DFT results

glassy Ta₂O₅-PbO (33.3 mol% PbO, balance Ta₂O₅)
functional: r2SCAN with HSE06's shift
remark: a learned potential made the glass
theoretical E_Tauc: 4.37 eV
index of refraction at 633 nm: 2.144

glassy SiO₂-CaO (39 mol% CaO, balance SiO₂)
functional: r2SCAN with HSE06's shift
remark: a learned potential made the glass
theoretical E_Tauc: 6.56 eV
index of refraction at 633 nm: 1.612

glassy La₂O₃-Ta₂O₅-MgO-HfO₂ (26.5 mol% Ta₂O₅, 15.4 mol% MgO and 13.7 mol% HfO₂, balance La₂O₃)
functional: r2SCAN with HSE06's shift
remark: a learned potential made the glass
theoretical E_Tauc: 5.11 eV
index of refraction at 633 nm: 2.052

glassy SiO₂-B₂O₃-SrO (16.1 mol% SrO and 14.9 mol% B₂O₃, balance SiO₂)
functional: r2SCAN with HSE06's shift
remark: a learned potential made the glass
theoretical E_Tauc: 7.19 eV
index of refraction at 633 nm: 1.506

glassy Ge₄₈Te₃₉As₁₃
functional: r2SCAN with HSE06's shift
remark: a learned potential made the glass; this method failed a lab check: Tauc gap, between like materials
theoretical E_Tauc: 0.392 eV

glassy Si₀.₃Se₀.₄S₀.₃
functional: r2SCAN with HSE06's shift
remark: a learned potential made the glass; this method failed a lab check: Tauc gap, between like materials
theoretical E_Tauc: 2.63 eV

glassy Hf₀.₆₅Zr₀.₃₅ON₀.₆₇
functional: r2SCAN with HSE06's shift
remark: a learned potential made the glass
theoretical E_Tauc: 3.23 eV
index of refraction at 633 nm: 2.461

glassy Nb₂O₅-doped TeO₂ (15.6 mol% Nb₂O₅)
functional: r2SCAN with HSE06's shift
remark: a learned potential made the glass
theoretical E_Tauc: 3.57 eV
index of refraction at 633 nm: 2.219

glassy TiO₂-ZnO-GeO₂-Ta₂O₅ (29.2 mol% ZnO, 19.5 mol% GeO₂ and 8.1 mol% Ta₂O₅, balance TiO₂)
functional: r2SCAN with HSE06's shift
remark: a learned potential made the glass
theoretical E_Tauc: 4.30 eV
index of refraction at 633 nm: 2.128

glassy Al₂O₃-HfO₂-ZrO₂-Sc₂O₃ (29.4 mol% ZrO₂, 28.7 mol% Al₂O₃ and 11.2 mol% Sc₂O₃, balance HfO₂)
functional: r2SCAN with HSE06's shift
remark: a learned potential made the glass
theoretical E_Tauc: 5.50 eV
index of refraction at 633 nm: 1.967

glassy Te₅₈Si₂₈Se₁₄
functional: r2SCAN with HSE06's shift
remark: a learned potential made the glass; this method failed a lab check: Tauc gap, between like materials
theoretical E_Tauc: 1.18 eV

glassy Te₆₃Ga₂₉Se₈
functional: r2SCAN with HSE06's shift
remark: a learned potential made the glass; this method failed a lab check: Tauc gap, between like materials
theoretical E_Tauc: 0.798 eV